First-principles data

Task: estimate the PET-OMat-S (machine-learned potential) result for Nb2Ru3Al (101) (P4/mmm) (11.7 Å thick layer).
Answer: surface formation energy 2.57 J m-2

Task: estimate the r2SCAN result for the (100) surface of AgSbS2 (P4mm) (11.0 Å film).
Answer: surface formation energy 0.11 J m-2

Task: estimate the HSE06 result for Pt5Cu6Zn (001) (Immm) (5.7 Å thick layer) (remark: doubtful: it includes the strain energy of another functional's geometry).
Answer: surface formation energy 1.75 J m-2

Task: estimate the r²SCAN+SOC result for Zr5GaSn2 (100) (I4/mcm) (11.1 Å thick layer) (remark: doubtful: it includes the strain energy of another functional's geometry).
Answer: surface formation energy 1.66 J m-2

Task: estimate the MS1 result for the (010) surface of AgBi2Se3Cl (P21/m) (4.1 Å film) (remark: doubtful: it includes the strain energy of another functional's geometry).
Answer: surface formation energy 0.16 J m-2

Q: What does r2SCAN give for CsHg2InSe4 (010) (I222) (12.6 Å thick layer)?
A: The surface formation energy is 0.13 J m-2.

Q: What does HSE06 give for O3-LiMoO2 (10-10) (8.0 Å thick layer) (remark: doubtful: it includes the strain energy of another functional's geometry)?
A: The surface formation energy is 1.46 J m-2.

Task: estimate the vdW-DF2 result for ordered Mg0.75Zn0.25Au (110) (P4/mmm) (6.9 Å thick layer) (remark: doubtful: it includes the strain energy of another functional's geometry).
Answer: surface formation energy 0.45 J m-2